DFT results

crystal, space group, case, method, mean ⁷¹Ga isotropic chemical shift δ_iso [ppm], max. ⁷¹Ga CSA span (Ω) [ppm]
NaGa2Hf2N5, P63mc, element: Ga, "GIPAW in r2SCAN-L, on the structure from r2SCAN", 296, 242